Calculated properties

O_i near the a-HfO<sub>2</sub>/a-In<sub>3</sub>GaZn<sub>2</sub>O<sub>8</sub> interface (1.0 Å deep in amorphous HfO<sub>2</sub> measured from interface 1, +2 state with 2 Hf, 1 O and 1 Zn neighbours, -2 state with 1 Hf, 1 In and 1 Zn neighbours) was studied in hybrid DFT (HSE06) (remark: one site in one model; includes a wider rearrangement of the stack; the defect moves or rebonds away from this site; not converged with the cell's size; this method missed its lab check), where its U_eff (q = +1) equals 0.87 eV.